DFT results

[vdW-DF-cx] Al2GaP2Sb (space group I-4m2), -3.6% uniaxial strain along [001], other dimensions held: strain energy per atom = 10.34 meV per atom, uniaxial normal stress (compression negative) = -3.927 GPa
[PBEsol] Al4CdP4Te (space group R3m), +2% uniaxial strain along [11-20]: strain energy per atom = 2.717 meV per atom, uniaxial normal stress (compression negative) = 1.911 GPa
[MACE-MPA-0 (machine-learned potential)] LiLa2AuO2Se2 (space group P-4m2), +0.8% biaxial strain in the (001) plane: strain energy per atom = 0.934 meV per atom, average in-plane normal stress (+ tensile, − compressive) = 0.954 GPa
[r2SCAN] lithium zinc phosphate (LiZnPO4) (space group I-4), -1% uniaxial strain along [100]: strain energy per atom = 0.208 meV per atom, uniaxial normal stress (compression negative) = -0.558 GPa